{"compound": "LiZn2GaO4", "space_group": "Pmn21", "method": "DFT (r2SCAN)", "self-trapped hole (STH) binding energy [eV]": 0.03, "self-trapped hole (STH) level above Ev [eV]": 0.82}
{"compound": "KH2S3", "space_group": "P-1", "method": "r2SCAN+rVV10", "self-trapped hole (STH) binding energy [eV]": 0.68, "self-trapped hole (STH) level above Ev [eV]": 1.77}
{"compound": "Na7Mg8CdOF23", "space_group": "Pm", "method": "r2SCAN+rVV10", "self-trapped hole (STH) binding energy [eV]": 1.65, "self-trapped hole (STH) level above Ev [eV]": 3.29}
{"compound": "Mg2As2O7", "space_group": "P21/c", "method": "DFT (r2SCAN)", "self-trapped hole (STH) binding energy [eV]": 1.14, "self-trapped hole (STH) level above Ev [eV]": 3.03, "depth of the small hole polaron state localised on oxygen [eV]": 3.03}
{"compound": "gallium tantalum oxide (GaTaO4)", "space_group": "I41md", "method": "DFT (r2SCAN)", "self-trapped hole (STH) binding energy [eV]": 0.49, "self-trapped hole (STH) level above Ev [eV]": 1.86}
{"compound": "α-LiBO2", "method": "DFT (r2SCAN)", "self-trapped hole (STH) binding energy [eV]": 1.12, "self-trapped hole (STH) level above Ev [eV]": 2.61}
{"compound": "Na4Al3Ge3O12(NO2)", "space_group": "P-4", "method": "DFT (r2SCAN)", "self-trapped hole (STH) binding energy [eV]": 1.84, "self-trapped hole (STH) level above Ev [eV]": 3.74}
{"compound": "RbTiO(OH)3", "space_group": "R-3", "method": "r2SCAN+rVV10", "self-trapped hole (STH) binding energy [eV]": 1.03, "self-trapped hole (STH) level above Ev [eV]": 2.73, "depth of the small hole polaron state localised on oxygen [eV]": 2.73}
{"compound": "scandium tungsten oxide (Sc2WO6)", "space_group": "P321", "method": "DFT (r2SCAN)", "self-trapped hole (STH) binding energy [eV]": 0.87, "self-trapped hole (STH) level above Ev [eV]": 2.21}
{"compound": "Na4Al3Ge3HO12", "space_group": "P-43n", "method": "DFT (r2SCAN)", "self-trapped hole (STH) binding energy [eV]": 1.11, "self-trapped hole (STH) level above Ev [eV]": 2.24}
{"compound": "Bi3B5O12", "space_group": "Pnma", "method": "r2SCAN+rVV10", "self-trapped hole (STH) binding energy [eV]": 0.63, "self-trapped hole (STH) level above Ev [eV]": 2.06}
{"compound": "sodium copper hafnium oxide (NaCu3Hf2O6)", "space_group": "C2/m", "method": "DFT (r2SCAN)", "remark": "no self-trapped carrier was found", "self-trapped hole (STH) binding energy [eV]": 0.00}
{"compound": "barium aluminum niobium oxide (Ba2AlNbO6)", "space_group": "Fm-3m", "method": "DFT (r2SCAN)", "self-trapped hole (STH) binding energy [eV]": 0.30, "self-trapped hole (STH) level above Ev [eV]": 1.19}
{"compound": "orthorhombic perovskite YGaO3", "method": "DFT (r2SCAN)", "self-trapped hole (STH) binding energy [eV]": 0.55, "self-trapped hole (STH) level above Ev [eV]": 1.81}
{"compound": "In(IO3)3", "space_group": "R-3", "method": "r2SCAN+rVV10", "self-trapped hole (STH) binding energy [eV]": 0.72, "self-trapped hole (STH) level above Ev [eV]": 2.32}
{"compound": "RbAgGeF6", "space_group": "F-43m", "method": "DFT (r2SCAN)", "self-trapped hole (STH) binding energy [eV]": 1.25, "self-trapped hole (STH) level above Ev [eV]": 2.64}
{"compound": "tin tungsten oxide (SnWO4)", "space_group": "P213", "method": "DFT (r2SCAN)", "self-trapped hole (STH) binding energy [eV]": 0.94, "self-trapped hole (STH) level above Ev [eV]": 2.54}
{"compound": "LiZn2BS4", "space_group": "Pmc21", "method": "DFT (r2SCAN)", "remark": "no self-trapped carrier was found", "self-trapped hole (STH) binding energy [eV]": 0.00}
{"compound": "rubidium lithium indium fluoride (Rb2LiInF6)", "space_group": "Fm-3m", "method": "DFT (r2SCAN)", "self-trapped hole (STH) binding energy [eV]": 1.56, "self-trapped hole (STH) level above Ev [eV]": 4.42}
{"compound": "SeO2", "space_group": "P212121", "method": "r2SCAN+rVV10", "self-trapped hole (STH) binding energy [eV]": 0.70, "self-trapped hole (STH) level above Ev [eV]": 1.74}
{"compound": "pyrochlore AlF3", "method": "DFT (r2SCAN)", "self-trapped hole (STH) binding energy [eV]": 1.92, "self-trapped hole (STH) level above Ev [eV]": 4.63}
{"compound": "Na11CuSi12O12N12", "space_group": "P1", "method": "r2SCAN+rVV10", "self-trapped hole (STH) binding energy [eV]": 1.24, "self-trapped hole (STH) level above Ev [eV]": 2.39}
{"compound": "K4SiSeS3", "space_group": "P-43n", "method": "r2SCAN+rVV10", "self-trapped hole (STH) binding energy [eV]": 0.54, "self-trapped hole (STH) level above Ev [eV]": 1.35}
{"compound": "aragonite CaCO3", "space_group": "Pnma", "method": "DFT (r2SCAN)", "self-trapped hole (STH) binding energy [eV]": 0.83, "self-trapped hole (STH) level above Ev [eV]": 2.15}